When monoclinic (P21/c) ZrO2 with Ge on 3.12% of the cation sites and uncompensated vacancies on 3.12% of the O sites (stress-free, one quasi-random Zr31GeO62 cell) is calculated with HSE06 on r²SCAN+rVV10 geometries (remark: not checked against measurements), the calculated band gap (counting any defect levels) is 2.1 eV.
When polar orthorhombic (Pca21) ZrO2 with Y on 6.25% of the cation sites and Ta on 6.25% of the cation sites (clamped to the polar phase's (001) plane at +2% biaxial strain, in its own lowest orientation, one quasi-random Zr28Y2Ta2O64 cell) is calculated with HSE06 on r²SCAN+rVV10 geometries (remark: not checked against measurements), the calculated band gap (counting any defect levels) is 5.3 eV.
We ran HSE06 on r²SCAN+rVV10 geometries on AbC AcB-stacked antiparallel bilayer ZrSe2 (2 GPa out-of-plane compression, bottom-to-top site notation, anions capitalized) (remark: not checked against measurements) and found that its calculated band gap is 1.1 eV.
We ran hybrid DFT (HSE06) on polar orthorhombic (Pca21) HfO2 with Sm on 12.5% of the cation sites and compensating vacancies on 3.12% of the O sites (stress-free, one quasi-random Hf28Sm4O62 cell) (remark: not checked against measurements; 4f levels left out) and found that its calculated band gap (counting any defect levels) is 5.4 eV.
We ran DFT (r2SCAN) on the polar Pca2₁ phase of Hf0.5Zr0.5O2 with 6.25 cat.% Ge ((111) film, ε_xx = ε_yy = 0%, single SQS cell (Hf15Zr15Ge2O64)) (remark: not checked against measurements) and found that its calculated band gap (counting any defect levels) is 4.5 eV.
When P42/nmc tetragonal HfO2, Sc on 6.25% of cation sites, compensating O vacancies on 1.56% of O sites (in-plane lattice fixed to the polar phase's (111) plane at -2% biaxial strain, most stable orientation of this phase, one Hf30Sc2O63 special quasirandom structure) is calculated with DFT-PBEsol (remark: not checked against measurements; the tetragonal cell is distorted, and is tetragonal only on average), the calculated band gap (counting any defect levels) is 4.2 eV.
When perovskite-type BaZrO3 ((001) epilayer with 0% biaxial strain, sp. gr. I4/mcm) is calculated with DD-PBE0 on r²SCAN+rVV10 geometries (remark: not checked against measurements; its symmetry isn't settled), the calculated band gap is 5.1 eV.
When GaN (wurtzite), Mg content 25% and Mo content 8.33% of cation sites (zero pressure, one Ga32Mg12Mo4N48 SQS) is calculated with DFT (LDA) (remark: the same calculation in HSE06 missed its lab check), the calculated band gap (counting any defect levels) is 0.2 eV.
When monoclinic (P21/c) HfO2 with Cr on 6.25% of the cation sites and compensating vacancies on 1.56% of the O sites (stress-free, one quasi-random Hf30Cr2O63 cell) is calculated with DFT (r2SCAN) (remark: not checked against measurements), the calculated band gap (counting any defect levels) is 2.2 eV.
When a rocksalt (RS) AlN supercell with substitutional doping of 2.08 Zn per 100 cations and 2.08 O per 100 anions (zero pressure, one Al47ZnN47O SQS) is calculated with DFT (r2SCAN) (remark: the same calculation in HSE06 missed its lab check), the calculated band gap (counting any defect levels) is 5.4 eV.
We ran DFT (r2SCAN) on Sc-doped wurtzite AlN with Sc on 25% of cation sites ((0001) film, ε_xx = ε_yy = -2%, single SQS cell (Al36Sc12N48)) (remark: the same calculation in HSE06 missed its lab check) and found that its calculated band gap (counting any defect levels) is 4.1 eV.
We ran HSE06 on r²SCAN+rVV10 geometries on Al-doped rutile TiO2 with 2 Al replacing Ti and 1 O vacancy per 16 formula units (lowest arrangement found, (101) film at 0% biaxial strain, space group Fmm2) (remark: not checked against measurements; functionals give different space groups; for one orientation of the dopants) and found that its calculated band gap is 3.5 eV.
We ran DFT (LDA) on single-layer MoSe2 encapsulated by one WSe2 layer on each side in an AbA CaC AbA sequence (stacking listed bottom to top, anions in uppercase, layers strained to a common in-plane lattice constant) (remark: not checked against measurements) and found that its calculated band gap is 1.0 eV.
We ran hybrid DFT (HSE06) on tetragonal ZrO2 in P42/nmc with Si on 6.25% of cation sites, dopants filling adjacent cation planes in sequence, normal to c of the polar phase (Zr30Si2O64 supercell, zero stress) (remark: not checked against measurements; the tetragonal cell is distorted, and is tetragonal only on average) and found that its calculated band gap (counting any defect levels) is 5.7 eV.
We ran DD-PBE0 on r²SCAN+rVV10 geometries on Gd-doped rutile TiO2 with 2 Gd replacing Ti and 1 O vacancy per 8 formula units (most favorable arrangement found, C2 symmetry, no external stress) (remark: not checked against measurements; 4f levels left out) and found that its calculated band gap is 4.3 eV.
When Y-doped wurtzite GaN with Y on 16.7% of cation sites (biaxially strained (+1%) (0001) film, single Ga40Y8N48 SQS, coherent polarization reversal through the layered hexagonal phase) is calculated with HSE06 on r²SCAN+rVV10 geometries, the calculated band gap (at the transition state) is 2.7 eV.